Simulation summary

Compound & Space group & Method & DOS-weighted average phonon frequency ω$_{av}$ [1/cm] & Θ$_{D}$ from the first moment of the phonon DOS [K] & Widest phononic band gap [1/cm] & Phonon zero-point energy E$_{ZP}$ [meV/atom] & Isochoric specific heat capacity (298 K) [J/(g K)] \\
\hline
Cr$_{4}$GaAgSe$_{8}$ & F$\bar{4}$3m & r²SCAN & 173 & 332 & 16 & 32.2 & 0.321 \\